First-principles data

r²SCAN gives CuNi2S4 (Fd-3m) a local magnetic moment on Cu of -0.04 μB and a local magnetic moment on Ni of 0.51 μB.